Within TM, Al2Ti2O7 (space group No. 15) (pressure: 6 GPa) (remark: doubtful) is found to have a direction-averaged hole mass mh (harmonic mean) of 2.732 m₀.
CoAu3 (space group No. 139) was studied in PBEsol (remark: not the ground state), where its average volume per atom equals 15.5 Å³/atom.
Y5LiIn4 (space group No. 123) (+2.4% [100] uniaxial strain) was studied in PBEsol, where its average DOS within approximately ±0.2 eV of the Fermi level equals 0.742 states/eV per atom, its ΔE vs. the undeformed cell equals 1.149 meV per atom and its uniaxial stress σ (positive in tension) equals 0.138 GPa.
Within PBEsol, KTlZn2P2 (space group P-3m1) is found to have a mass density of 5.195 g cm⁻³, an avg. NN distance rNN of 2.671 Å, a unit-cell edge length a of 4.022 Å, a unit-cell edge length c of 9.950 Å and a ⟨dNN⟩ (K site, 18-fold coordination) of 3.637 Å.
Sc2Ni6B (space group Fm-3m) (+1.6% uniaxial strain along [110]) was studied in HSE12s, where its average DOS within approximately ±0.2 eV of the Fermi level equals 0.485 states/eV per atom, its ΔE vs. the undeformed cell equals -3.205 meV per atom and its uniaxial stress σ (positive in tension) equals -1.399 GPa.
Within r²SCAN, K2S5 (space group C2/m) is found to have a calculated min. direct gap of 1.905 eV.
Within r2SCAN+rVV10, Sn5S7 (space group P-3m1) (+1.6% biaxial strain in the (0001) plane, other dimensions held) is found to have an average DOS within approximately ±0.4 eV of the Fermi level of 0.350 states/eV per atom and a half-trace of the in-plane stress tensor (compression negative) of 1.622 GPa.
Within PET-MAD-S 1.6 (machine-learned potential), InAl3NAs3 (space group No. 156) is found to have an enthalpy of formation of -0.33 eV atom⁻¹.
Pb2MgSbBi (space group Cmc21) was studied in HSE06, where its enthalpy of formation equals -0.12 eV atom⁻¹.
ordered Zr2.5Ti0.5GaC (space group No. 38) was studied in HSE06, where its average DOS within approximately ±0.2 eV of the Fermi level equals 0.497 states/eV per atom.
Within LAK, AgSn2InTe4 (space group No. 10) (remark: doubtful: it includes the strain energy of another functional's geometry) is found to have an enthalpy of formation of -0.16 eV atom⁻¹.
Within rev-vdW-DF2, C2H3AuClN (space group No. 11) is found to have an enthalpy of formation of -0.07 eV atom⁻¹.